Computed values

We ran r2SCAN+rVV10 on the reaction Si-H* + Hf(MeCp)2Me(OMe) → Si-Me* + HfH(MeCp)2(OMe) (Hf(MeCp)2Me(OMe) = methoxo(methyl)bis(methylcyclopentadienyl)hafnium) on H-terminated Si(100)-(2×1), one H per surface dimer atom (lateral cell area: 1.18 nm²) and found that its Si–C separation at the saddle point for the bond that forms is 2.37 Å, its Hf–H separation at the saddle point for the bond that forms is 2.10 Å, its Si–H separation at the saddle point for the bond that breaks is 1.56 Å and its lower bound on the imaginary frequency of the transition state is 144 1/cm.
We ran r2SCAN+rVV10 on the reaction SiF4(g) → SiF3* + F* (dissociative adsorption) at two neighbouring atoms of a step's edge (bare C and bare C) on otherwise H-covered 4H-SiC(0001) with bilayer steps (2.62 nm² cell) and found that its TS distance between the Si and C atoms that become bonded is 2.42 Å, its TS distance between the F and C atoms that become bonded is 2.70 Å, its transition-state interatomic distance of the Si–F bond broken in the reaction is 1.63 Å and its lower bound on the imaginary frequency of the transition state is 583 1/cm.